Crystal & System & Functional & Remark & Host-band free-carrier density normalised to the dopant density \\
\hline
2H-phase WSe$_2$ (P63/mmc) with 4.17% Sn-for-W substitution (dopant concentration 6.7×10²⁰ cm⁻³) & bulk layered crystal, periodic array of neutral dopants, at the undoped r2SCAN+rVV10 lattice, site symmetry -6m2, no spin-orbit coupling & TASK on r²SCAN+rVV10 geometries & not checked against measurements; another form is close in energy, and other methods may prefer it; one dopant per cell can't show mixed charge states & 0.00 \\